Calculated properties

gas-phase reaction InCl2I → InCl2 + I
functional: CCSD(T)//PBE0-D3(BJ)
remark: not checked against measurements
BDE_298: 254.9 kJ mol⁻¹

TaCp(CO)4 adsorbed on Al-terminated Al3Ta(110)
functional: rev-vdW-DF2
remark: this method missed its lab check on binding energies
harmonic Gibbs free energy of adsorption at 10 Pa and 200 °C: 0.57 eV
harmonic Gibbs free energy of adsorption at 10 Pa and 300 °C: 0.87 eV
harmonic Gibbs free energy of adsorption at 10 Pa and 400 °C: 1.17 eV

gas-phase reaction V(NtBu)(OiPr)3 → V(NtBu)H(OiPr)2 + Me2CO
functional: transition-state theory on r2SCAN-D4//PBE0-D3(BJ)
remark: not checked against measurements; the saddle lies below the separated products
log10 of the high-pressure-limit unimolecular rate constant k∞ in s⁻¹ at 200 °C: -6.4
log10 of the high-pressure-limit unimolecular rate constant k∞ in s⁻¹ at 300 °C: -2.8
log10 of the high-pressure-limit unimolecular rate constant k∞ in s⁻¹ at 400 °C: -0.3

low-density amorphous structure of InGaZnO4 at 5.53 grams per cubic centimetre, O atom (bonded to 2 In and 2 Zn at 2.00 to 2.21 Å), defect-free, melt-quenched sample 6
functional: r²SCAN
remark: such values missed their lab check; a learned potential made the glass
NQCC C_Q for ¹⁷O: 2.30 MHz
ηQ: 0.68

CH3N(CH3)CH2C(CH2)O(ads) → CH3N(CH2)CH2C(CH2)O(ads) + H(ads) on the Cu(111) surface
functional: optB88-vdW//rev-vdW-DF2
remark: the same calculation in rev-vdW-DF2 missed its lab check
activation energy from the adsorbed reactant: 1.27 eV

amorphous SiBCN with 8% H (modelled as Si28B24N54C8H10), one CO2 molecule
functional: transition-state theory on PBE0-D3(BJ) on r2SCAN+rVV10 geometries
remark: not checked against measurements; the glass is a bond-switching model; for the intact gas, which may also react with the glass; may be too low, as a cell with no path isn't counted; uncertain by an order of magnitude or more; a real film may be far more permeable; in some cells the gas reacts beyond the saddle
median log10 gas permeability over 3 cells (mol·m⁻¹·s⁻¹·Pa⁻¹, dilute limit, 200 °C): -24.5
median log10 gas permeability over 3 cells (mol·m⁻¹·s⁻¹·Pa⁻¹, dilute limit, 400 °C): -21.8

MgO (space group Fm-3m), Mn on Mg's site, charge +2, 3 unpaired electrons, no free-carrier scattering, 1e20 defects/cm³
functional: HSE06 (partly with r2SCAN force constants) + T-matrix and Boltzmann transport
remark: the same calculation in r2SCAN missed its lab check on dopants that give free carriers; the defect's scattering is probably a little low; leaves out scattering by the defect's spin or reorientation
reduction in lattice thermal conductivity at room temperature: 17 %
additional thermal resistivity at room temperature: 3.7 m K/kW

monoclinic HfO2 (space group P21/c), Fe interstitial defect (Fe(i)), charge +2, spin 2, about Ci symmetry, nucleus: O with 1 Fe at 1.94 Å and 3 Hf at 2.16 to 2.21 Å, 1.94 Å from the atom with the most spin, mean of 2 alike
functional: PBEsol on HSE06 geometries
isotropic hyperfine interaction with the oxygen-17 nucleus: -10.6 MHz
¹⁷O dipolar hyperfine coupling T (A∥ = a_iso + 2T): -1.38 MHz
CQ(¹⁷O): 1.73 MHz
Voronoi spin population of the atom: 0.134 electrons

AlCl3 adsorbed on graphite(0001), molecular adsorption, coverage 0.77 nm⁻²
functional: rev-vdW-DF2//r2SCAN+rVV10
remark: not checked against measurements; counts from the monomer, though the vapour can be largely dimers
binding energy to the surface (negative if bound): -0.52 eV

the gas-phase dissociative ionization e⁻ + Ru(dmbd) → Ru + dmbd⁺ + 2 e⁻, dmbd: 2,3-dimethylbutadiene
functional: PBE0-D3(BJ)//ωB97X-D3(BJ)
remark: not checked against measurements; an atom's spin-orbit lowering may be too small
0 K thermochemical limit for the reaction: 10.60 eV

Si(100)-(2×1), with one H on each dimer atom, surface Si atom (bonded to 3 Si, and to O of the adsorbate; level with the adsorbate-free surface's top heavy atom) beside reacted hexafluoroacetylacetone (enol) (turned into C5H3F6O2 (with H from the slab, on Si)), coverage 0.85 per nm²
functional: r2SCAN ΔSCF on r2SCAN+rVV10 geometries
remark: its lab check passed, but had no case like this; other products may be lower
Si 2p3/2 binding energy (referenced to the vacuum level of the adsorbate-free surface, calibrated to one measured line): 104.90 eV
XPS chemical shift of Si 2p3/2 from the substrate component: 1.05 eV
initial-state contribution to the Si 2p3/2 core-level shift relative to the substrate peak: 0.72 eV
screening component of the substrate-referenced silicon 2p3/2 binding-energy shift: 0.33 eV

amorphous In-Zn mixed oxide with a molar In-to-Zn ratio of 1:1, Zn atom (bonded to 3 O; to 4 O without the defect; 3.11 Å from the defect) at interstitial H (charge -1; as a hydroxyl; nearest metals In at 2.6 Å, In at 2.7 Å, In at 2.7 Å, Zn at 2.9 Å and Zn at 3.1 Å)
functional: HSE06 on r2SCAN geometries
remark: such values missed their lab check; a learned potential made the glass; metals trap two of the electrons, and in HSE06 such forms are almost never as stable as charge +1; includes a lasting rearrangement of the glass
C_Q (e²qQ/h) of ⁶⁷Zn: 21.2 MHz

gas-phase reaction SiMe3(NHEt) → SiHMe3 + HN=CHMe
functional: transition-state theory on CCSD(T)//PBE0-D3(BJ)
remark: not checked against measurements
log10 of the high-pressure-limit unimolecular rate constant k∞ in s⁻¹ at 200 °C: -24.3
log10 of the high-pressure-limit unimolecular rate constant k∞ in s⁻¹ at 300 °C: -17.9
log10 of the high-pressure-limit unimolecular rate constant k∞ in s⁻¹ at 400 °C: -13.3

unimolecular decomposition of MoHF(g) to MoF(g) and H(g)
functional: CCSD(T)//ωB97X-D3(BJ)
remark: not checked against measurements
bond dissociation energy (BDE) at 0 K: 2.56 eV

B-Ta2O5, Au interstitial defect (Au(i))
functional: G₀W₀@r2SCAN + r2SCAN relaxation energies
remark: a lower state may be missing; spin-orbit coupling matters here, and is left out; less sure for a partly filled d or f shell; the host's gap is unsure; not converged with the cell's size; not checked against measurements
(1+/3+) transition level above the valence band: 1.54 eV

monoclinic (P21/c) ZrO2 with Mg on 3.12% of the cation sites and compensating vacancies on 1.56% of the O sites, clamped to the polar phase's (111) plane at +2% biaxial strain, in its own lowest orientation, one quasi-random Zr31MgO63 cell
functional: DFT-LDA
remark: not checked against measurements
energy relative to the polar o-phase (Pca2_1) film: -10.7 meV per formula unit